First-principles data

Ba on the Sr site (Ba_Sr) in rhombohedral Sr2ScBiO6 (R-3) (on 1 of 8 sublattice sites) was studied in r²SCAN, where its lattice constant a equals 5.847 Å, its lattice constant c equals 14.15 Å, its mean distance from the doped site to its 3 nearest neighbours equals 2.642 Å and its change in volume per atom equals 0.884 %.

Within DFT-LDA, β′-Mg9Si5 (remark: doubtful: it includes the strain energy of another functional's geometry) is found to have an energy of formation of -0.14 eV per atom.

Within OFR2, Sr on the Nb site (Sr_Nb) (site 1 of 3) in hexagonal NbSe2 (niobium(IV) selenide) (P-6m2) (on 1 of 12 sublattice sites) is found to have a density of states within about 0.4 eV of the Fermi level of 0.659 states/eV per atom.

A two-dimensional (2D) nanosheet of trigonal ordered GaTe0.5S0.5 (P-3m1) (layer count 1) was studied in CHGNet 0.3.0+D3(BJ) (machine-learned potential), where its cleavage energy equals 0.41 J/m².